Calculated properties

formula, symmetry, case, method, result, lab value
ScZr₂N₃, Pnnm, -, r2SCAN, V/N 11.8 Å³/atom, -
Ca₂Al₃Zr₁₆N₂₁, R3m, -, r2SCAN, ΔEf -1.84 eV per atom, -
Pa₅Ni₄In, P4/m, -, r2SCAN, maximum zone-center phonon frequency without the nonanalytic correction 189 cm⁻¹, -
Mo₂O₄(P₂O₇), Pc, temperature: 300, Boltzmann equation in r2SCAN+U, "average κ_lat (r2SCAN+U, 300 K) 2.03 W/m·K; lowest directional κL at 300 K (r2SCAN+U, phonon BTE) 1.55 W/m·K; lattice thermal conductivity anisotropy κ_max/κ_min at 300 K (r2SCAN+U, BTE) 1.78; average phonon linewidth-to-frequency ratio at 300 K from the Boltzmann transport equation with r2SCAN+U 3.38 %; proportion of κ_lat due to intermode phonon tunnelling at 300 K (Boltzmann transport, r²SCAN+U) 21.19 %", -
Sb₂Se₂S, Pnma, "temperature: 900, bands: hse06, carriers: electrons, doping: 19", r2SCAN's bands fitted to HSE06's (with spin-orbit coupling), Eg used (HSE06+SOC) 1.49 eV, -
HfTiO₄, Pca2₁, -, r2SCAN, volumetric mass density 7.42 g/cm³; crystal binding energy relative to isolated atoms 7.29 eV per atom, HfTiO4 (Pbcn): density 7.21 g/cm³
Sc₂TiN₃, Immm, -, PBEsol, incompressibility 241 GPa, -
KPt₂S₃, R3̄m, -, r2SCAN+rVV10, ΔEf -0.78 eV per atom, -
CuCdZnAlTe₄, Pc, -, an optimally tuned hybrid with spin-orbit coupling, calculated band gap 2.16 eV, -
Mg3VO4, Pm-3m, start: r²SCAN, spin-polarised G0W0@r2SCAN (with PBEsol+U's spin-orbit coupling added), "Eg (r²SCAN+G₀W₀+SOC) 2.96 eV; CBM spin splitting (G0W0+SOC, r²SCAN starting point) 0.00 eV; onset of unoccupied d states measured from the conduction band bottom (G0W0+SOC, r2SCAN starting point) 1.85 eV", -
Zn2BiSb3, P21/c, -, r2SCAN, volumetric mass density 6.09 g/cm³; formation energy with respect to competing phases 17 meV atom⁻¹; crystal binding energy relative to isolated atoms 2.20 eV per atom, -
Sr₃Mg₃Mn₂Pt₄O₁₈, C2/m, -, r2SCAN, V/N 13.7 Å³/atom, -
Sc₃Se₄, Pm3̄m, spin-orbit: if heavy, r2SCAN, "line resistivity at 8 nm linewidth and 300 K (square cross-section, r2SCAN with any spin-orbit coupling correction) 43.8 uOhm cm", -
VMo₈Fe, R3m, -, r2SCAN, max. atomic moment 2.87 Bohr magnetons; magnetic polarization J 0.17 T; magnitude of the spin polarization at the Fermi level 8 %; FM stabilisation energy against the most favourable competing order 27.3 meV per magnetic atom, -
Tb3Al, P63/mmc, -, r2SCAN, incompressibility 53 GPa, -
ScBeB₄, Cmmm, -, r2SCAN, incompressibility 195 GPa, -
YWMoO6, P312, -, r2SCAN, calculated band gap 0.92 eV, -
TlYTe2, R-3m, "temperature: 600, bands: hse06, carriers: holes, doping: 19", phonons at Γ and the response to a field (r2SCAN+rVV10), low-frequency dielectric constant used as input to AMSET 19.7; ħω_po 16 meV, -
Pr2RuZn4, P4/nmm, -, r2SCAN, "average interband ε2 from 800 to 2500 nm 33.4; volume-normalized absorption cross-section of a small spherical particle in water, averaged over λ = 700–1350 nm 3.9 μm² per μm³; volume-normalized absorption cross-section of a small spherical particle in water, averaged over λ = 400–700 nm 12.5 μm² per μm³", -
Mg₂SiTe₄, I4̄, -, r2SCAN, ΔEf -0.61 eV per atom, -
Mg₂TiO₃, P1̄, (2̄13) slab, r2SCAN, surface energy γ 1.20 J/m^2, -
Hg₄Sn₂₃, I4̄3m, -, r2SCAN+rVV10, incompressibility 44 GPa, -
CaY₃O₂N₂, P4/mmm, compare: mixture, LDA, calculated Kohn–Sham gap in the local-density approximation (LDA) 0.00 eV, -
Zr₆NbN₈, Cm, -, r2SCAN, "spread of SC gap Δ(k) over the FS, r2SCAN 34 %; ξ0 (clean limit, r2SCAN) 108 nm; London magnetic penetration depth of the defect-free crystal from r2SCAN 66 nm; λ⟨ω²⟩ (r2SCAN) 973 meV²; r2SCAN logarithmically averaged phonon energy ħω_log 31.5 meV", -